When the etch step (*CH2)SiF(CH3)2 + H2O(g) → *CH3 + SiF(CH3)2(OH)(g) (H2O breaking the last Si-C back bond) on α-cristobalite SiO2(101) with 4.9 single silanols per nm² (1.63 nm² cell) is calculated with rev-vdW-DF2//r2SCAN+rVV10 (remark: not checked against measurements), the adsorption energy before reaction (negative if bound) is -0.58 eV, the reaction energy (from the separated reactants to the separated products) is -0.57 eV, the reaction energy (from the separated reactants to the separated products, at the best site found) is -0.63 eV, the reaction energy (from the separated reactants to the adsorbed products, before desorption) is -1.19 eV and the desorption energy of the gaseous product is 0.62 eV.